{"compound": "S4SnTi", "space_group": "Cmmm", "method": "r2SCAN", "density of states within about 0.2 eV of the Fermi level [states/eV per atom]": 0.079}
{"compound": "CdCuO2", "space_group": "P4/mmm", "method": "rev-vdW-DF2", "density of states within about 0.2 eV of the Fermi level [states/eV per atom]": 0.193, "mean Fermi velocity [10⁵ m/s]": 6.138}
{"compound": "ordered Ba0.5Sr0.5RuO3", "space_group": "P4/mmm", "method": "r2SCAN", "density of states within about 0.2 eV of the Fermi level [states/eV per atom]": 0.248, "spin polarisation near the Fermi level [%]": -61.46}
{"compound": "Se2Te2VZr", "system": "atomically thin sheet, isotropic in-plane strain of +2.4%", "method": "PW91", "density of states within about 0.2 eV of the Fermi level [states/eV per atom]": 0.599, "spin polarisation near the Fermi level [%]": 74.67, "largest spin moment on one atom [μB]": 1.316}
{"compound": "NbWCN", "space_group": "P3m1", "method": "PBE", "density of states within about 0.2 eV of the Fermi level [states/eV per atom]": 0.137}
{"compound": "Ag2Cu3NiSn2", "space_group": "Pm", "system": "uniaxial [001] strain of +3%", "method": "LDA (VWN)", "density of states within about 0.2 eV of the Fermi level [states/eV per atom]": 0.359}
{"compound": "Al2AsGaN2", "space_group": "P3m1", "method": "PBE", "density of states within about 0.2 eV of the Fermi level [states/eV per atom]": 0.189}
{"compound": "Co3GePdSi3", "space_group": "R3", "method": "PBE", "density of states within about 0.2 eV of the Fermi level [states/eV per atom]": 0.443}